crystal & space group & system & functional & remark & result \\
\hline
Ni₃CoV₂ & #5 & - & r2SCAN & - & volume 11.1 Å^3/atom \\
Hf₅ScN₆ & #12 & neutral scandium antisite on the hafnium site (site 1 of 3), 36-atom supercell, elemental reference states & PBEsol & - & ΔEf -0.82 eV \\
In₃S₄ & #141 & nickel-on-indium substitution (6-fold site), on 1 of 12 sublattice sites & PBEsol & - & electronic DOS in a window of about ±0.4 eV centered on the Fermi energy 0.184 states/eV per atom; spin polarization ratio near the Fermi energy -2.62 % \\
Cu₄Pd₄Mn & - & (110) slab, with a thickness of about 11 Å, orientation given in the ordered crystal's own axes & r2SCAN & - & electronic DOS in a window of about ±0.2 eV centered on the Fermi energy 0.371 states/eV per atom; spin polarization ratio near the Fermi energy -12.96 %; maximum local spin moment 4.051 Bohr magnetons \\
AsTe₂ & #164 & (101̄1) slab, 15.0 Å thick layer & PBEsol & - & E_vac − EF 4.57 eV \\
ordered Sb₂Se₀.₅Te₂.₅ & #10 & isolated sheet, number of layers: 2 & HSE06+D3(BJ) & - & CBM depth below vacuum 4.28 eV \\
Ga₄Ag₂PdBa & #166 & (101̄0) slab, 5.1 Å thick layer & r2SCAN & doubtful & electronic DOS in a window of about ±0.2 eV centered on the Fermi energy 0.435 states/eV per atom \\
SnGeC₅Si & #82 & - & r2SCAN & - & E_f 0.66 eV per atom \\
CrWNbN₃ & #8 & iron-on-chromium substitution, on 1 of 4 sublattice sites & PET-OMat-S (machine-learned potential) & - & energy of substitution 0.84 eV \\
BiIn₄Te₃ & #139 & iodine-on-tellurium substitution (site 1 of 2), on 1 of 12 sublattice sites & r2SCAN & - & lattice constant a 6.270 Å; cell parameter along the c axis 12.50 Å; average distance from the dopant site to its 6 nearest neighbors 3.259 Å; per-atom volume change ΔV/V0 1.390 % \\
Al₈Si & #139 & (101) slab, 14.4 Å thick layer & HSE06 & doubtful: it includes the strain energy of another functional's geometry & surface energy per unit area 1.04 J/m2 \\
uranyl difluoride & #166 & isolated sheet, number of layers: 4 & HISS & - & calculated bandgap energy 6.43 eV \\
ZnCo₃Sc₄ & #123 & indium-on-zinc substitution, on 1 of 4 sublattice sites & r2SCAN & - & electronic DOS in a window of about ±0.4 eV centered on the Fermi energy 0.501 states/eV per atom; spin polarization ratio near the Fermi energy 16.27 %; maximum local spin moment 1.290 Bohr magnetons \\
Ir₄WTa₃ & #47 & - & TM & - & electronic DOS in a window of about ±0.4 eV centered on the Fermi energy 0.634 states/eV per atom \\
CaGe₂As₂ & #166 & isolated sheet, number of layers: 2 & HSE06 & - & CBM depth below vacuum 3.57 eV \\
IrLaO₄ & #14 & (001) slab, 7.4 Å thick layer & r2SCAN & - & surface energy per unit area 1.04 J/m2 \\
Al₂Ni₂RhIrTi₂ & #115 & hafnium-on-titanium substitution, on 1 of 8 sublattice sites & BEEF-vdW & - & electronic DOS in a window of about ±0.4 eV centered on the Fermi energy 0.806 states/eV per atom \\
NaCl-type yttrium monosulphide & - & (001) slab, 16.4 Å thick layer & LDA & - & electronic DOS in a window of about ±0.2 eV centered on the Fermi energy 0.396 states/eV per atom \\
CdPb₃S₄ & #44 & - & r2SCAN+rVV10 & - & lattice constant a 3.997 Å; unit cell dimension b 8.321 Å; cell parameter along the c axis 11.95 Å \\
Cu₄Ag & #139 & (110) slab, 7.5 Å thick layer & r2SCAN+D4 & - & E_vac − EF 4.48 eV \\
Pb₃Sr₅F & #69 & neutral fluorine self-interstitial, simulation box of 36 atoms & r2SCAN & - & electronic DOS in a window of about ±0.4 eV centered on the Fermi energy 0.580 states/eV per atom \\
BaWN3 & C2/m & (010) surface, 7.7 Å film & HSE06 & - & calculated bandgap energy 1.73 eV \\
NpCs₂Br₆ & #225 & (111) slab, 19.0 Å thick layer & PBEsol & - & average nearest-neighbour interatomic distance 2.974 Å; film thickness (nucleus to nucleus) 15.82 Å; shortest interatomic distance 2.730 Å \\
ilmenite-type zinc metatitanate & - & vanadium-on-zinc substitution, with 25% vanadium & r2SCAN & - & net spin magnetisation per cell 3 Bohr magnetons; maximum local spin moment 2.086 Bohr magnetons \\